Simulation summary

| Compound | Symmetry | System | Method | Remark | Workfunction [eV] |
|---|---|---|---|---|---|
| Zr3CoSi2 | Pnma | (001) surface, 10.3 Å film | DFT (r2SCAN) | - | 4.0 |
| ScTaRuFe(110) surface | #216 | d_slab = 6.6 Å | DFT (LDA) | doubtful | 4.5 |
| NbW3(110) surface | #225 | d_slab = 6.7 Å | hybrid DFT (HSE06) | - | 4.8 |
| Sc3Pd7(100) surface | #12 | d_slab = 14.1 Å | r²SCAN+SOC | - | 3.7 |
| BaRu2O6(100) surface | #55 | d_slab = 9.0 Å | SCAN+rVV10 | - | 4.9 |
| CrRu3(001) surface | #59 | d_slab = 4.6 Å | DFT (r2SCAN) | - | 4.8 |
| TiNbSe | #129 | 2D form, 2L | DFT (LDA) | - | 4.5 |
| SrCuSn2 | - | thin (001)-oriented layer, roughly 9 Å in thickness, outermost Sn sites occupied by Ge | hybrid DFT (HSE06) | - | 4.0 |